Crystal; Symmetry; System; Method; Result
Bi2O2S; Pnnm; -; LDA (VWN); calculated bandgap 0.8 eV
In3GaP2Sb2; #8; -; DFT-PBEsol; lowest zone-centre optic mode frequency (negative when imaginary) 32.37 cm⁻¹
Rb3VO4; P-43m; -; LAK; mean atomic volume 23 A^3/atom
HfZrPtN; P-6m2; -; DFT-PBEsol; bulk modulus K 204 GPa
Rb4HCl3; #221; -; PET-OMAD-S (machine-learned potential); formation energy -1.5 eV per atom
SnGeSi2O8; #35; -; DFT (LDA); mean atomic volume 9 A^3/atom
Tl2H2I3Br; Fmm2; +0.5% biaxial strain in the (001) plane; HISS; lowest zone-centre optic mode frequency (negative when imaginary) -53.12 cm⁻¹
Ni5Pb; #155; -; DFT-PBEsol; formation energy 0.2 eV per atom